First-principles data

r²SCAN predicts that Ir3InN (Pm-3m) has an E_f of 0.5 eV atom⁻¹.

r²SCAN+U+rVV10 predicts that NiSeO3 (Pnma) has an E_f of -1.1 eV atom⁻¹. In the lab, NiSeO3 (phase not stated) shows a formation enthalpy of -1.176 eV/atom (298 K).

r²SCAN+rVV10 predicts that Bi2S3 (P-3c1) has an E_f of -0.4 eV atom⁻¹. Measurements on Bi2S3 (orthorhombic, Pnma) find a formation enthalpy of -143.1 kJ/mol (298 K).

r²SCAN+rVV10 gives RbTa7Mo2N10 (P6_3/mmc) an E_f of -1.1 eV atom⁻¹.

r²SCAN gives La3Ru2Cu (Pnma) an E_f of -0.2 eV atom⁻¹.

r²SCAN predicts that CsCuU2V2O12 (Pc) has an E_f of -2.7 eV atom⁻¹.

r²SCAN predicts that Nd3Er4Pt3 (P63mc) has an E_f of -0.9 eV atom⁻¹.

r²SCAN+rVV10 predicts that Sr2ZnP2 (Cmc2_1) has an E_f of -1.1 eV atom⁻¹.

r²SCAN+U gives MgCoO3 (P-1) an E_f of -1.8 eV atom⁻¹.

r²SCAN predicts that Zr2Si2SbTe (P4/nmm) has an E_f of -0.7 eV atom⁻¹.

r²SCAN+rVV10 gives Cs3Pd4Sn2 (Fmmm) an E_f of -0.3 eV atom⁻¹.

r²SCAN+rVV10 gives Ba2ThTe4 (I-42d) an E_f of -1.8 eV atom⁻¹.

r²SCAN gives PrPtSb (P-6m2) an E_f of -1.2 eV atom⁻¹.

r²SCAN predicts that HfGeO4 (P1) has an E_f of -2.8 eV atom⁻¹.

r²SCAN gives TaSb3O10 (P1) an E_f of -1.8 eV atom⁻¹.

r²SCAN+rVV10 predicts that K3H(CO3) (R-3c) has an E_f of -1.5 eV atom⁻¹.